Computed values

GGA-PBE run on ScSb (scandium antimonide), thin (001)-oriented layer, about 12 Å thick, with gadolinium in place of the outermost scandium finished: average nearest-neighbor distance ⟨dNN⟩ = 2.955 Å, height difference Δz between the highest and lowest atoms = 9.465 Å, first-neighbor distance from a substitutional site to the film's host atoms = 2.960 Å
HSE06@PBE run on B6P (boron subphosphide) [R-3m] finished: theoretical max. energy gap near EF = 3.193 eV, theoretical energy gap between occupied and unoccupied states = 3.193 eV; vs experiment: band gap 3.3 eV (boron carbide type, 300 K, indirect, E perpendicular to c, optical absorption)